First-principles data

amorphous MoO3 with 4.1 OH per nm² (a model of molybdenum's native oxide), (dimethylamino)trimethylsilane adsorbed, 1.46 nm² cell | optB88-vdW//r²SCAN+rVV10 (remark: not checked against measurements; a lower, reacted state exists; an electron probably moves on adsorption; one patch of a glass that a learned potential made; the adsorbed molecule is an ion) | molecular adsorption energy (negative if bound): -1.09 eV
dissociation of gaseous W(CO)4 into W(CO)3 and CO | B2GP-PLYP-D3(BJ)//ωB97X-D3(BJ) (remark: not checked against measurements) | bond dissociation energy at 0 K: 1.98 eV